1. O vacancy decorated with NH near the interface of amorphous SiO2 on amorphous InGaZnO4, 0.8 Å into the amorphous InGaZnO4 from interface 1: TASK (remark: one site in one model; shallow levels aren't counted; includes a wider rearrangement of the stack) lowest-formation-energy charge state with the Fermi level at the valence band edge of amorphous InGaZnO4 2 e, thermodynamically stable charge state for EF at the a-InGaZnO4 CBM 0.00 e
2. V_O with added N near the a-Al2O3/a-InGaZnO4 interface, 5.1 Å into the amorphous Al2O3 from interface 1: HISS (remark: one site in one model; shallow levels aren't counted) lowest-formation-energy charge state with the Fermi level at the valence band edge of amorphous InGaZnO4 1 e, thermodynamically stable charge state for EF at the a-InGaZnO4 CBM -1 e